First-principles data

ScAlN2 (P4/mmm) (+4.5% shear strain between [100] and [001]) was studied in GW (G₀W₀@PBE), where its calculated bandgap energy equals 1.6 eV.

Be2Cd2HgSe5 (P3m1) was studied in GLLB-SC, where its calculated direct band gap equals 0.650 eV.

Within RPBE, Zn4SeTe3 (P3m1) (remark: without LO-TO splitting) is found to have a highest phonon wavenumber at q = 0 (without LO–TO splitting) of 207 cm-1.

W2SSe3 (P3m1) was studied in PBE+D3(BJ), where its formation energy from the elements equals -0.7 eV/atom.